Simulation summary

r2SCAN+D3(BJ) run on Ga₂AsBi (R3m) finished: density of states within about 0.2 eV of the Fermi level = 0.071 states/eV per atom